DFT results

| Compound | Case | Theory | Remark | Result |
|---|---|---|---|---|
| bare alpha-quartz SiO2 (0001) with a siloxane (Si–O–Si) bridged termination | C atom (bonded to 3 H and C; one of 2 alike) of intact adsorbed AlMe2(OiPr), θ = 0.70 nm⁻² | r²SCAN ΔSCF on r²SCAN+rVV10 geometries | not checked against measurements | chemical shift of the C 1s binding energy against C with 3 H and one C as neighbours in the free AlMe2(OiPr) molecule 0.27 eV; initial-state part of the C 1s shift (relative to C bonded to 3 H and C in gaseous AlMe2(OiPr)) 0.93 eV; final-state part of the C 1s core-level shift relative to C bonded to 3 H and C in gas-phase AlMe2(OiPr) -0.66 eV |
| bare monoclinic HfO2(001) | C atom (bonded to 3 H and N; one of 6 alike) of intact adsorbed HfCp(NMe2)3, coverage 0.95 per nm² | PBEsol ΔSCF on r²SCAN+rVV10 geometries | not checked against measurements; the surface is metastable, as it has a lower form; partly dissociated, with a bond stretched by over 18%; a bond of the surface opens | C 1s core-level shift relative to C bonded to 3 H and one N in gas-phase CpHf(NMe2)3 -0.19 eV |
| Ir(111)-(2×2)-O (θ = 1/4, fcc sites) | C atom (in C4H12N2Si; bonded to 3 H and N; one of 4 alike) of reacted SiH2(NMe2)2 (split into C4H12N2Si (on Ir and O), H (on O) and H (on Ir)), θ = 0.98 nm⁻² | RPBE ΔSCF on r²SCAN+rVV10 geometries | not checked against measurements; other products may be lower; the hole is probably overscreened in this small cell | core-level C 1s binding-energy shift (relative to C bonded to 3 H and N in gaseous SiH2(NMe2)2, after adding the adsorbate-free surface's work function) 0.23 eV |
| bare (0001) face of beta-Si3N4 | C atom (in C11H22HfN3; bonded to 2 C and Hf, and to Si of the surface) of reacted HfCp(NMe2)3 (split into C11H22HfN3 (on N and Si) and H (on N)), θ = 0.67 nm⁻² | HSE06 ΔSCF on r²SCAN+rVV10 geometries | not checked against measurements; the surface is metastable, as it has a lower form; other products may be lower | C 1s XPS chemical shift vs. C bonded to H, 2 C and Hf in the free HfCp(NMe2)3 molecule -0.25 eV |
| bare monoclinic ZrO2(-111) | C atom (in C2H5; bonded to 3 H and C) of the adsorbed product of the step ZnEt* → Zn* + Et* (earlier: ZnEt2 dissociates at its bond to Et), coverage 0.75 per nm² | PBEsol ΔSCF on r²SCAN+rVV10 geometries | not checked against measurements; the product may have lower forms | C 1s core-level shift (CLS) relative to C bonded to 3 H and C in gas-phase ZnEt2 -1.05 eV |
| bare Ge(100), with buckled dimers (p(2×2)) | C atom (bonded to H and 2 C) of intact adsorbed pyrrole, coverage 0.78 per nm² | r²SCAN ΔSCF on r²SCAN+rVV10 geometries | not checked against measurements; less sure, as electrons probably drifted into a level that the hole pulls down | core-level C 1s binding-energy shift (relative to C bonded to H and 2 C in gaseous pyrrole) -0.33 eV; final-state (screening) part of the C 1s shift (relative to C bonded to H and 2 C in gaseous pyrrole) -2.13 eV |
| Si(100)-(2×1), with one Cl on each dimer atom | C atom (in C4H11O3P; bonded to 2 H and 2 C; C-C 1.52 to 1.53 Å) of reacted BuPO3H2 (bonded to the surface, from which Cl came loose), coverage 0.42 per nm² | PBEsol ΔSCF on r²SCAN+rVV10 geometries | not checked against measurements; other products may be lower | core-level C 1s binding-energy shift (relative to C bonded to 2 H and 2 C in gaseous BuPO3H2, 1.52 and 1.52 Å from its heavy neighbours) -0.43 eV |
| bare amorphous Al2O3 substrate | C atom (bonded to 3 H and N; one of 2 alike) of intact adsorbed HNMe2, θ = 0.90 nm⁻² | PBEsol ΔSCF on r²SCAN+rVV10 geometries | not checked against measurements; one small patch, and a learned potential made the glass | carbon 1s core-electron binding-energy shift relative to C bonded to 3 H and N in gaseous HNMe2 0.79 eV |